Computed values

Calculations on ruthenium metal (Ru) (space group No. 225) (under uniaxial tension along [211], all other stress components relaxed) with r²SCAN (remark: past the first instability in r2SCAN) yield a lowest phonon frequency (over a small supercell's wavevectors without the translations, negative if imaginary, at 7.5% tensile strain) of -2.65 THz, a lowest phonon frequency (over a small supercell's wavevectors without the translations, negative if imaginary, at 10% tensile strain) of -3.75 THz and a lowest phonon frequency (over a small supercell's wavevectors without the translations, negative if imaginary, at 17.5% tensile strain) of -5.11 THz.

With r²SCAN, we obtain for hafnium metal (Hf) (space group No. 194) (under (10-10)[-12-10] shear, all other stress components relaxed) a lowest phonon frequency (over a small supercell's wavevectors without the translations, negative if imaginary, at 10.5% shear strain) of 0.90 THz.